[PET-OMat-S (machine-learned potential)] orthorhombic SrCaIrPtSn4 (No. 38), +0.5% biaxial strain in the (001) plane: energy relative to the unstrained cell = 0.446 meV/atom, mean in-plane stress, positive in tension = 0.597 GPa
[MACE-MPA-0 (machine-learned potential)] tetragonal Sr2Pd3CuBi4 (No. 115), -1.6% uniaxial strain along [100]: energy relative to the unstrained cell = 0.924 meV/atom, uniaxial stress, positive in tension = -0.705 GPa
[PBEsol] rock-salt SnTe (Fm-3m), +1.5% uniaxial strain along [111]: energy relative to the unstrained cell = 0.854 meV/atom, uniaxial stress, positive in tension = 0.627 GPa
[r2SCAN] hexagonal FeMg6Ge2 (No. 189), -4.5% biaxial strain in the (11-20) plane (remark: doubtful: the cells may be in different spin or electronic states, so their differences needn't come from the stated change): energy relative to the unstrained cell = 32.54 meV/atom
[r2SCAN] rhombohedral ordered Sn0.5Ge0.25Si0.25 (No. 166), +1.2% biaxial strain in the (11-20) plane (remark: doubtful): energy relative to the unstrained cell = 2.423 meV/atom
[PBEsol] orthorhombic MnFeGe (No. 59), +0.8% biaxial strain in the (001) plane: energy relative to the unstrained cell = 1.240 meV/atom, mean in-plane stress, positive in tension = 2.156 GPa
[PBEsol] Y6ScGaN8 (P2/m), -1.5% biaxial strain in the (001) plane: energy relative to the unstrained cell = 7.595 meV/atom, mean in-plane stress, positive in tension = -6.098 GPa
[CHGNet 0.3.0 (machine-learned potential)] tetragonal LuScSi (No. 139), -2% biaxial strain in the (001) plane: energy relative to the unstrained cell = 5.684 meV/atom, mean in-plane stress, positive in tension = -2.219 GPa
[WC] rutile tin dioxide, +3% biaxial strain in the (100) plane, other dimensions held: energy relative to the unstrained cell = 27.66 meV/atom, mean in-plane stress, positive in tension = 10.96 GPa
[MACE-MPA-0 (machine-learned potential)] rhombohedral Mg2MoInO6 (No. 146), -1% biaxial strain in the (0001) plane: energy relative to the unstrained cell = 2.018 meV/atom, mean in-plane stress, positive in tension = -2.805 GPa
[rev-vdW-DF2] PbAs (C2/m), -4.5% uniaxial strain along [001] (remark: doubtful): energy relative to the unstrained cell = 11.65 meV/atom
[MACE-MPA-0 (machine-learned potential)] orthorhombic NiPt3Te4 (No. 69), +3% biaxial strain in the (001) plane: energy relative to the unstrained cell = 10.90 meV/atom, mean in-plane stress, positive in tension = 2.217 GPa
[rev-vdW-DF2] tetragonal SnPbSeTe (No. 129), +0.75% biaxial strain in the (001) plane: energy relative to the unstrained cell = 1.307 meV/atom, mean in-plane stress, positive in tension = 0.919 GPa
[PET-OMat-S (machine-learned potential)] orthorhombic Cd2ZnSSe2 (No. 36), +1.2% uniaxial strain along [100]: energy relative to the unstrained cell = 0.604 meV/atom, uniaxial stress, positive in tension = 0.616 GPa
[PET-OMAD-S (machine-learned potential)] HgZnSeTe (Pmn21), +0.5% uniaxial strain along [100]: energy relative to the unstrained cell = 0.094 meV/atom, uniaxial stress, positive in tension = 0.218 GPa
[optB88-vdW] CrCo3S4 (P-43m), +1% biaxial strain in the (001) plane: energy relative to the unstrained cell = 1.460 meV/atom, mean in-plane stress, positive in tension = 1.380 GPa